First-principles data

Ba3Ir2O9 (space group R-3c), (11-26) surface by DFT-r2SCAN => surface energy per unit area 0.67 J/m²
ScFeC (space group P42/mmc), (001) surface by DFT-r2SCAN => surface energy per unit area 2.13 J/m²